Calculated properties

Within r²SCAN molecular dynamics, the recoil ejection of HfCl2 from the surface of initially bare monoclinic HfO2(-111), then modified (O replaced by 2 Cl: 0.8 per nm²) (kick along the outward normal to the group HfCl2 as a whole with ligands that it shared with its neighbours, which has 5 Hf-O and 3 Cl-Hf bonds to the surface and whose Hf lies 1.77 Å below the highest atom, 1.31 nm² cell at 0 K, one trajectory after a recoil of 17.1 eV, the departing fragment being the kicked atoms with any ligands that hung on them, less any that have broken away) (remark: may be off, as the trajectory didn't conserve energy well) is found to have a kinetic energy of the leaving fragment in the normal direction, t = 15.32 fs of 14.81 eV, a kinetic energy of the leaving fragment in the normal direction, t = 31.73 fs of 11.21 eV, a kinetic energy of the leaving fragment in the normal direction, t = 49.63 fs of 8.38 eV, a kinetic energy of the leaving fragment in the normal direction, t = 70.63 fs of 6.35 eV, a kinetic energy of the leaving fragment in the normal direction, t = 94.74 fs of 4.32 eV and a kinetic energy of the leaving fragment in the normal direction, t = 125.02 fs of 2.52 eV. The recoil ejection of HCl from the surface of α-quartz SiO₂(0001), initially bare and closed by siloxane bridges, with 7.0 HCl per nm² added (kick along the outward normal to the group HCl as a whole, which has no covalent bonds to the surface and whose Cl is outermost, 1.44 nm² cell at 0 K, one trajectory after a recoil of 0.1972 eV, the departing fragment being the kicked atoms with any ligands that hung on them, less any that have broken away) was studied in r²SCAN molecular dynamics (remark: may be off, as the trajectory didn't conserve energy well), where its kinetic energy of the leaving fragment in the normal direction, t = 49.3 fs equals 0.19 eV, its kinetic energy of the leaving fragment in the normal direction, t = 100.3 fs equals 0.17 eV, its kinetic energy of the leaving fragment in the normal direction, t = 157.3 fs equals 0.13 eV, its kinetic energy of the leaving fragment in the normal direction, t = 226.3 fs equals 0.08 eV, its kinetic energy of the leaving fragment in the normal direction, t = 314.8 fs equals 0.05 eV and its kinetic energy of the leaving fragment in the normal direction, t = 403.3 fs equals 0.08 eV.